Calculated properties

Compound; Symmetry; Case; Method; Remark; Result
O vacancy with 2 of its neighboring O swapped for 2 N, near the a-SiO2/a-InGaZnO4 interface; -; 3.3 Å into the a-InGaZnO4 from interface 1; HSE; "one site in one model; this method missed its lab check"; isotropic N-14 hyperfine coupling of the atom with the most spin (charge state +3) 33.4 MHz
gas-phase abstraction W((CH3)3CN)2(N(CH3)2)2 + H → W((CH3)3CN)2(CH3NCH2)(N(CH3)2) + H2; -; -; transition-state theory with Eckart tunneling on r2SCAN-D4//ωB97X-D3(BJ); not checked against measurements; "log10 of the rate constant in cm³ molecule⁻¹ s⁻¹ (100 °C, high-pressure limit) -8.9; log10 of the rate constant in cm³ molecule⁻¹ s⁻¹ (200 °C, high-pressure limit) -9.1; log10 of the rate constant in cm³ molecule⁻¹ s⁻¹ (300 °C, high-pressure limit) -9.2; log10 of the rate constant in cm³ molecule⁻¹ s⁻¹ (400 °C, high-pressure limit) -9.3"
(2×1)-reconstructed Si(100) carrying one Cl on every dimer atom; -; "etch step (*Si)SiCl3 + *Si-Cl → *Si-*Si + SiCl4(g), where the two that stay were already bonded before the step (SiCl4 leaving, with a neighbour's Cl; once the site has reacted with 2 Cl2; Ge in place of one of the site's Si neighbours), surface unit cell of 1.18 nm²"; RPBE//r2SCAN+rVV10; "r2SCAN+rVV10 missed its lab check on barriers; includes the strain of a crowded layer; other bonds change too"; "activation barrier (from an intermediate) 0.41 eV; reverse barrier (from the adsorbed products) 2.63 eV"
orthorhombic IrSi; Pnma, No. 62; dissolved Ni, chemical-potential range limited by precipitation of the pure elements or by vacancies forming spontaneously, without other compounds as competing phases; optB86b-vdW on r2SCAN geometries; "the same calculation in r2SCAN missed its lab check; this route is in doubt"; "equilibrium activation energy of diffusion by Ir vacancies, from its most stable site (Ir-rich) 4.36 eV; equilibrium activation energy of diffusion by Si vacancies, from its most stable site (Ir-rich) 3.82 eV; equilibrium activation energy of diffusion by Ir vacancies, from its most stable site (Si-rich) 3.06 eV; equilibrium activation energy of diffusion by Si vacancies, from its most stable site (Si-rich) 7.71 eV"